According to r2SCAN+rVV10, SnSe [P3m1] (-2.4% biaxial strain in the (0001) plane) has a density of states within about 0.2 eV of the Fermi level of 0.035 states/eV per atom, an energy relative to the unstrained cell of 6.648 meV/atom and a mean in-plane stress, positive in tension of -1.516 GPa.
According to r2SCAN+SOC, TiNb2WN4 [P3m1, no. 156] has a density of states within about 0.2 eV of the Fermi level of 0.279 states/eV per atom.
According to revTPSS, Ru2Al3 [I4/mmm, no. 139] (biaxially strained by -3% in the (110) plane) has a density of states within about 0.2 eV of the Fermi level of 0.253 states/eV per atom, an energy relative to the unstrained cell of 33.80 meV/atom and a mean in-plane stress, positive in tension of -14.30 GPa.
According to rMS-RPBEl, V6RuMo [P4/mmm] has a density of states within about 0.2 eV of the Fermi level of 0.976 states/eV per atom.
At the PBEsol level, Nb2Mo2CN3 [P2/m] shows a density of states within about 0.2 eV of the Fermi level of 0.272 states/eV per atom, a shear modulus (Hill average) of 208.9 GPa, a Young's modulus (Hill average) of 524.2 GPa, a Poisson's ratio (Hill average) of 0.254, a longitudinal speed of sound in a polycrystal of 8.482 km/s and a transverse speed of sound in a polycrystal of 4.868 km/s.
At the r2SCAN level, Y3N [R-3c, no. 167] shows a density of states within about 0.2 eV of the Fermi level of 1.080 states/eV per atom.
At the r2SCAN+SOC level, La2PdCuGe2 [P-6m2, no. 187] shows a density of states within about 0.2 eV of the Fermi level of 0.487 states/eV per atom.
According to vdW-DF3-opt2, CaPtCN [P4/nmm, no. 129] (at the lattice parameters of CaNiCN) has a density of states within about 0.2 eV of the Fermi level of 0.178 states/eV per atom.
At the MN12-SX level, CaAuAs [P-6m2, no. 187] (uniaxially strained by +1.5% along [1-100]) shows a density of states within about 0.2 eV of the Fermi level of 0.159 states/eV per atom and a mean Fermi velocity of 4.662 10⁵ m/s.
According to PBEsol, InBiO2 [P63/mmc] has a density of states within about 0.2 eV of the Fermi level of 0.144 states/eV per atom.
At the PBEsol level, CoB (cobalt monoboride) [Cmcm, no. 63] (+2.25% shear, axes [010] and [100]) shows a density of states within about 0.2 eV of the Fermi level of 0.350 states/eV per atom, a mean Fermi velocity of 3.226 10⁵ m/s, an energy relative to the unstrained cell of 1.902 meV/atom and a shear stress of 3.585 GPa.
According to OFR2, La2AuAg3 [Pmm2, no. 25] (under 4 GPa) has a density of states within about 0.2 eV of the Fermi level of 0.848 states/eV per atom.